DFT results

Zr₃Ni₄As₂Sb₂ [I-42m]
functional: HSE06 hybrid DFT
calculated band gap: 0.75 eV

NaN₃(10-10) [R-3m], 5.3 Å thick
functional: rev-vdW-DF2
electron affinity: 2.71 eV